silanol-terminated SiO$_2$(101) in the α-cristobalite structure, α$_{OH}$ = 4.9 OH/nm² (single silanols only), reaction O-SiH2I* + NH3 → O-SiH2(NH2)* + HI (co-reactant's ligand exchange; following O-H* + SiH2I2 → O-SiH2I* + HI; the grafted Si is bonded to one O of the surface), surface supercell of 1.63 nm²; r2SCAN+rVV10; bond distance of the new Si-N bond in the product state: 1.74 Å; bond distance of the new H-O bond in the product state: 1.00 Å